Crystal & Symmetry & System & Functional & Remark & Integrated spin density summed over all Ga sites [electrons] & Integrated spin density summed over all In sites [electrons] & Integrated spin density summed over all O sites [electrons] & Integrated spin density summed over all Sn sites [electrons] & Integrated spin density summed over all Zn sites [electrons] \\
\hline
IGZO (InGaZnO4) & P2/m & defect pair of a Ga-site vacancy and Sn incorporated on the Ga sublattice, S = 1/2 center in charge state -1, symmetry close to C1, host with ordered rows of Ga and Zn & DFT-HSE06 & this charge is never the stable one & -0.01 & 0.00 & 0.99 & 0.00 & 0.02 \\